According to r²SCAN+rVV10, a rearranged OH-bearing amorphous InGaZnO4 surface at an adsorbed HF coverage of 3.4 nm⁻² (simulation cell with a 1.16 nm² cross-section parallel to the surface) (remark: a rebuilt layer, which a real surface needn't reach; from a provisional projection; one patch of a glass that a learned potential made) has a back-bond strength as mean ICOHP before modification, Zn–O bonds that stay intact at surface Zn bonding to 1 added F of -1.69 eV and a final-state average ICOHP of the unbroken back bonds to O of surface Zn atoms having 1 added F neighbors of -1.68 eV. At the r²SCAN+rVV10 level, a shorted capacitor of polar (Pca21) Hf0.5Zr0.5O2 (111) between Ru(0001) electrodes (6 cation planes thick, ordered alloy, hcp Ru strained to fit the film, abrupt single-domain model, polarization counted from cubic fluorite, with 1/4 O added for each outermost cation at its top interface, polarized toward the top interface, at the interface that the polarization points toward) (remark: not checked against measurements) shows an areal density of contacts between oxygen in the film and ruthenium in the electrode of 13.3 per nm², a shortest distance from a film oxygen atom to an electrode ruthenium atom of 2.10 angstrom, an average O(film)–Ru(electrode) bond length of 2.17 angstrom, an areal density of contacts between hafnium in the film and ruthenium in the electrode of 15.5 per nm², a shortest distance from a film hafnium atom to an electrode ruthenium atom of 2.85 angstrom and an average Hf(film)–Ru(electrode) bond length of 3.44 angstrom. According to DFT-r2SCAN, a Ga atom (bonded to 5 O; 2.40 Å from the defect) at an O vacancy (charge +2; the missing O was bonded to 2 In and 1 Ga; nearest metals Ga at 2.4 Å, In at 2.6 Å, Ga at 3.2 Å, In at 3.3 Å and Zn at 3.4 Å) in amorphous multicomponent oxide with In, Ga and Zn cations in a mole ratio of 3:1:2 (remark: not checked against measurements; a learned potential made the glass; without the cell's charged background, about 0.2 eV higher per unit of positive charge; with the core hole its sign may differ) has a ΔE_B(Ga 1s, initial state) with respect to the pristine-film Ga average of 0.07 eV and a Ga 1s binding energy shift in the initial-state approximation, relative to the same atom without the defect of 0.22 eV. According to DFT-HSE06, ZnO (wurtzite), Ti content 4.17% of cation sites, compensating cation vacancies 4.17% of cation sites (fully relaxed, single Zn44Ti2O48 SQS) (remark: not checked against measurements) has a v_L along c at constant D of 6.10 km s⁻¹. According to DFT-r2SCAN, an O atom (bonded to 3 In and 1 Zn; 2.90 Å from the defect) at interstitial H (charge +1; as a hydroxyl; nearest metals Zn at 2.4 Å, In at 2.4 Å, Zn at 2.6 Å, Ga at 2.7 Å and Zn at 2.9 Å) in amorphous multicomponent oxide with In, Ga and Zn cations in a mole ratio of 2:2:1 (remark: such values missed their lab check; a learned potential made the glass) has a NQCC C_Q for ¹⁷O of -2.88 MHz and an asymmetry parameter η of the electric field gradient tensor of 0.28. At the rev-vdW-DF2 level, Rh_4 on clean monoclinic HfO2(-111) (prior to any reaction with the substrate) (remark: the same calculation in r2SCAN+rVV10 missed its lab check) shows an energy of the heaped or upright form less the flat-lying form of -0.63 eV. At the LAK on r²SCAN geometries level, an In atom (bonded to 5 O; to 6 O without the defect; 3.34 Å from the defect) at an O vacancy holding one H (charge -1; as H on metal; the missing O was bonded to 3 In and 1 Ga; nearest metals In at 1.8 Å, In at 2.4 Å, Ga at 2.6 Å, In at 3.5 Å and In at 3.6 Å) in amorphous multicomponent oxide with In, Ga and Zn cations in a mole ratio of 2:1:1 (remark: such values missed their lab check, which had only other elements; a learned potential made the glass; it may ionize in a larger cell; metals trap two of the electrons, and in HSE06 such forms are almost never as stable as charge +1; includes a lasting rearrangement of the glass; the sign means little, as η is near 1) shows a ¹¹⁵In NQCC (C_Q) of 257 MHz. According to DFT-r2SCAN, an O atom (bonded to 3 In and 1 Ga; 2.84 Å from the defect) at an O vacancy (charge +2; the missing O was bonded to 1 In, 1 Ga and 2 Zn; nearest metals Zn at 2.0 Å, Zn at 2.3 Å, In at 2.6 Å, Ga at 2.9 Å and Ga at 3.2 Å) in amorphous multicomponent oxide with In, Ga and Zn cations in a mole ratio of 5:1:3 (remark: not checked against measurements; a learned potential made the glass; includes a lasting rearrangement of the glass; without the cell's charged background, about 0.2 eV higher per unit of positive charge; with the core hole its sign may differ) has a ΔE_B(O 1s, initial state) with respect to the pristine-film O average of -0.09 eV and an O 1s binding energy shift in the initial-state approximation, relative to the same atom without the defect of -0.50 eV. According to PBEsol on HSE06 geometries, the V_{O}-V_{In} associate in cubic In2O3 (charge 0, spin 1/2, on the In site with 6 O at a mean 2.19 Å, about C1 symmetry, nucleus: In with 6 O at 2.13 to 2.24 Å, 4.74 Å from the atom with the most spin) (remark: this charge is never the stable one; the isotropic part lacks core polarization) has an indium-115 isotropic HFC constant of -46.9 MHz and a ¹¹⁵In anisotropic HF coupling A_aniso (A∥ = A_iso + 2A_aniso) of 2.96 MHz. At the r²SCAN-D4/SMD//B3LYP-D4 level, H3PO4-assisted hydrolysis of the Si–N bond in the silicon nitride cluster model Si(NHSiH3)2F-NHSiH3 in aqueous solution (associative attack at 1 molar etchant, with 3 more water molecules included explicitly) (remark: this method missed its lab check; ωB97M-V's Si-N barriers are far below those from measured etch rates) shows a Δ‡G at 25 °C (greatest increase from the reactants or any preceding local minimum, counting those off the path) of 52.7 kJ/mol and a base-10 logarithm of the per-bond Eyring rate in s⁻¹ at 25 °C and an etchant concentration of 1 mol L⁻¹ of 3.6. At the PBE0-D3(BJ) level, the gas-phase reaction Al(tBu)Cl2 → AlCl2 + tBu shows a d_reactant(Al-C), leaving ligand of 1.959 angstrom, a total WMBO to the leaving ligand of 0.77, a relaxed bond force constant k_relaxed for the bond that dissociates of 215 N/m, a QTAIM charge of the leaving ligand in the reactant of -0.68 e and an unrelaxed electronic dissociation energy of 321 kJ/mol. At the rev-vdW-DF2 on r²SCAN+rVV10 geometries level, the reaction Si-O + H2O → Si-OH + H-O of one molecule with one Si-O bond in borophosphosilicate glass (Si28B6P4O75, B:P:Si = 3:2:14) (one representative site, d(Si–O) = 1.61 Å, ∠Si–O–Si = 144°, attacked Si bound to 4 O, leaving O to 2 Si) (remark: barely checked against measurements; the glass is a bond-switching model; probably about 0.2 eV too low, to judge by coupled cluster on molecules) shows an energy of the activated complex relative to the free gas and the bare glass of 1.22 eV. At the PBEsol ΔSCF on r²SCAN+rVV10 geometries level, a C atom (in C3H7Cl2Si; bonded to 3 H and C) of reacted Si(nPr)Cl3 (split into C3H7Cl2Si (on O) and Cl (on Mo)) on Mo(110), with half a layer of O in threefold hollows (2×1) (coverage 0.89 per nm²) (remark: not checked against measurements; other products may be lower) shows a core-level C 1s binding-energy shift (relative to C bonded to 3 H and C in gaseous Si(nPr)Cl3, after adding the adsorbate-free surface's work function) of -1.17 eV. According to r²SCAN on r²SCAN+rVV10 geometries, an In atom (in CH3In; bonded to C, and to N and Ga of the surface) of reacted InMe3 (split into CH3In (on Ga and N), CH3 (on N) and CH3 (on Ga)) on clean GaN(10-10) surface (θ = 1.01 nm⁻²) (remark: other products may be lower) has a ground-state Bader charge of In of 0.84 e, a q_Bader(In) with the core hole (hole charge included) of 1.15 e and an adsorbate Bader electron gain in the core-hole state (overstates charge transfer) of 0.48. At the optB86b-vdW on r²SCAN geometries level, the point defect Na_{Ti} in cubic TiN in Fm-3m (remark: not checked against measurements) shows a Na impurity formation energy, referenced to bulk Na and bulk Ti of 3.19 eV. At the r²SCAN molecular dynamics level, a recoiling Si atom in SiC in P63mc (4H polytype, on one of the polytype's inequivalent sites, bonded to 4 C, 192-atom cell at 0 K, kicked about 3° off [10-10], 17° from pointing at a bonded neighbour, on a line that passes 0.5 Å from the C atom 1.8 Å ahead, one trajectory after a recoil of 24.8 eV) shows a time to peak potential energy of 39.3 fs, a PKA displacement at the potential energy maximum of 1.59 angstrom, a minimum C–C distance reached in the cell of 1.15 angstrom, a minimum C–Si distance reached in the cell of 1.33 angstrom and a minimum Si–Si distance reached in the cell of 2.18 angstrom.